{"compound": "rhombohedral AcGaO3", "space_group": "R-3c, #167", "method": "HSE06", "calculated least direct gap [eV]": 4.98}